| crystal | space group | system | functional | result |
|---|---|---|---|---|
| Fe2CoPd | P4/mmm | - | revPBE | density of states within about 0.2 eV of the Fermi level 0.654 states/eV per atom; mean Fermi velocity 3.623 10⁵ m/s; spin polarisation near the Fermi level -58.66 %; largest spin moment on one atom 2.851 μB |
| cubic AuLa | Pm-3m | (110) facet, 5.3 Å film | PBEsol | density of states within about 0.2 eV of the Fermi level 1.161 states/eV per atom |
| fluorite-type cobalt disilicide | Fm-3m | - | optB86b-vdW | density of states within about 0.2 eV of the Fermi level 0.342 states/eV per atom; mean Fermi velocity 7.528 10⁵ m/s |
| SrGaAl2Si | P-3m1 | - | r²SCAN | density of states within about 0.2 eV of the Fermi level 0.290 states/eV per atom |
| orthorhombic rhodium ditelluride (RhTe2) | Pnnm | - | PBE | density of states within about 0.2 eV of the Fermi level 0.729 states/eV per atom |
| orthorhombic GaPd2Sb | Pmn21 | (100) facet, 5.6 Å film | PBEsol | density of states within about 0.2 eV of the Fermi level 0.543 states/eV per atom |
| molybdenum (Mo) | - | (110) slab, about 9 Å thick, with Fe for the outermost Mo | r²SCAN | density of states within about 0.2 eV of the Fermi level 0.943 states/eV per atom; spin polarisation near the Fermi level -20.73 %; largest spin moment on one atom 2.979 μB |
| tetragonal NiCoSi4 | P4/nmm | (100) facet, 7.5 Å film | PBEsol | density of states within about 0.2 eV of the Fermi level 0.408 states/eV per atom |